Computed values

compound	symmetry	theory	result
NdRu₂B₂	No. 70	r²SCAN	bare Drude plasma energy 2.90 eV; minimum principal-axis bare plasma energy ħω_p,min 2.11 eV; lowest plasmon frequency 15.73 eV; αs (opaque sample) 48 %; visible light transmittance of a 10 nm film 23 %; width of the hyperbolic region 0.00 eV
ternary skutterudite Rh₂Ge₃Se₃	-	r²SCAN	electron occupation of the 4d subshell per rhodium atom 8.2; occupied Rh 4d band centre relative to the VBM -3.19 eV; electron occupation of the 4s subshell per germanium atom 1.5; occupied Ge 4s band centre relative to the VBM -8.62 eV; electron occupation of the 4p subshell per germanium atom 2.3; occupied Ge 4p band centre relative to the VBM -3.81 eV